Simulation summary

the reaction Rh(CH2CHCHCH2)(Cp)* + O* → Rh(cyclo[CCHCHCHCH])(CH2CHCHCH2)* + OH* on Rh(211) was studied in rev-vdW-DF2 (remark: DFT didn't follow the whole path), where its C–H distance in the transition state, breaking bond equals 1.48 Å, its H-O separation at the saddle point for the nascent bond equals 1.25 Å, its absolute value of the transition-state imaginary frequency, frozen slab equals 1589 cm-1, its net QTAIM charge on the adsorbate in the transition state equals -0.89 e and its ΔE_ZPE‡ for the forward reaction equals -0.12 eV.
Within rev-vdW-DF2, the decomposition of surface-bound CH3C(CH2)OH to surface-bound CH3C(CH)OH and hydrogen adatom on Ru(0001) is found to have a C–H distance in the transition state, breaking bond of 1.55 Å, an absolute value of the transition-state imaginary frequency, frozen slab of 826 cm-1, a net QTAIM charge on the adsorbate in the transition state of -0.39 e and a ΔE_ZPE‡ for the forward reaction of -0.13 eV.
the step in which adsorbed CH3CH2C(O)CHCHCHCHCH and adsorbed O react to give adsorbed CH3CH2C(O)CHCHCCHCH and adsorbed OH on Mo(110) was studied in rev-vdW-DF2, where its C–H distance in the transition state, breaking bond equals 1.45 Å, its H-O separation at the saddle point for the nascent bond equals 1.22 Å, its absolute value of the transition-state imaginary frequency, frozen slab equals 1347 cm-1, its net QTAIM charge on the adsorbate in the transition state equals -2.82 e and its ΔE_ZPE‡ for the forward reaction equals -0.07 eV.
Within rev-vdW-DF2, the decomposition of surface-bound CH2CHCHC to surface-bound CHCHCHC and hydrogen adatom on Ir(111) is found to have a C–H distance in the transition state, breaking bond of 1.48 Å, an absolute value of the transition-state imaginary frequency, frozen slab of 755 cm-1, a net QTAIM charge on the adsorbate in the transition state of -0.47 e and a ΔE_ZPE‡ for the forward reaction of -0.15 eV.